Calculated properties

## cleavage of the Si–O bond of a Si(OH)2-O unit in the ring cluster Si(OH)2O(SiH2O)3 (modelling SiO2) by H2F3⁻ in aqueous solution, extra explicit waters: 3, etchant: 1 M, mechanism: associative
r2SCAN-D4/SMD//B3LYP-D4 results
remark: this method missed its lab check; the change with temperature is unreliable
per-bond log10 TST rate (rate in s⁻¹) for 1 M etchant at T = 80 °C: 6.4

## Si–Si bond cleavage by aqueous NH2O⁻ at the (111)-like SiF-Si corner site of the H-terminated Si10 cage cluster, extra explicit waters: 3, etchant: 1 M, mechanism: associative
LC-ωPBE-D3(BJ)/SMD//B3LYP-D4 results
remark: this method missed its lab check; the change with temperature is unreliable
per-bond log10 TST rate (rate in s⁻¹) for 1 M etchant at T = 80 °C: 3.1

## aqueous In(OH)2(H2O)-AsH2 + OH⁻ reaction (In–As cleavage, InAs cluster model), hydrolysis reaction, 4 additional explicit waters, etchant concentration 1 mol/L
r2SCAN-D4/SMD//B3LYP-D4 results
remark: this method missed its lab check; the change with temperature is unreliable; the metal has fewer neighbors than in many solids, so may react far more easily than its film; the metal may hold too few waters; ωB97M-V's barriers on metals are below measured ones
per-bond log10 TST rate (rate in s⁻¹) for 1 M etchant at T = 80 °C: -2.3

## Ge(SiH3)(OH)2-H + H2O2 reaction (aqueous Ge-H oxidation, cluster model of SiGe), 1 M etchant, +3 explicit H2O, multi-step oxidation
PBE0-D3(BJ)/SMD//B3LYP-D4 results
remark: this method missed its lab check; the change with temperature is unreliable; ωB97M-V's barriers for Ge and SiGe are far above those from measured etch rates
per-bond log10 TST rate (rate in s⁻¹) for 1 M etchant at T = 80 °C: -8.5

## the aqueous cleavage of the Si-N bond of Si(OSiH3)3-NHSiH3 (a cluster model of silicon oxynitride) by HF with H3PO4, 3 further explicit waters, etchant at 1 mol/L, its parts already together, associative path
LC-ωPBE-D3(BJ)/SMD//B3LYP-D4 results
remark: this method missed its lab check; the change with temperature is unreliable; ωB97M-V's Si-N barriers are far below those from measured etch rates
log10 of the pseudo-first-order Eyring rate constant per bond in s⁻¹ at 80 °C and 1 mol/L preassociated etchant: 3.2
log10 of the pseudo-first-order Eyring rate constant per bond in s⁻¹ at 160 °C and 1 mol/L preassociated etchant: 2.9

## Si–Si bond-breaking reaction between OH⁻ and Si(OH)3-Si(SiH3)(GeH3)2, a cluster model for SiGe, in water, extra explicit waters: 3, etchant: 1 M, mechanism: associative
ωB97M-V/C-PCM//B3LYP-D4 results
remark: this method missed its lab check; the change with temperature is unreliable
per-bond log10 TST rate (rate in s⁻¹) for 1 M etchant at T = 80 °C: 5.5

## aqueous SiH(OH)2-GeH3 + NH2O⁻ reaction (Si–Ge cleavage, SiGe cluster model), extra explicit waters: 3, etchant: 1 M, mechanism: associative
LC-ωPBE-D3(BJ)/SMD//B3LYP-D4 results
remark: this method missed its lab check; the change with temperature is unreliable; ωB97M-V's barriers for Ge and SiGe are far above those from measured etch rates
per-bond log10 TST rate (rate in s⁻¹) for 1 M etchant at T = 80 °C: 5.9

## the aqueous cleavage of the Sn-O bond of Sn(OH)3-OGa(OH)2(H2O) (a cluster model of an oxide of In, Ga, Zn or Sn, such as IGZO or ITO) by H3PO4, 3 further explicit waters, etchant at 1 mol/L, a path on which the metal first binds the new group
r2SCAN-D4/SMD//B3LYP-D4 results
remark: this method missed its lab check; the change with temperature is unreliable; a lower path may exist; the metal has fewer neighbors than in many solids, so may react far more easily than its film; the metal may hold too few waters; ωB97M-V's barriers on metals are below measured ones; forms with a further bridge, which can be much lower, were left out
per-bond log10 TST rate (rate in s⁻¹) for 1 M etchant at T = 160 °C: 5.5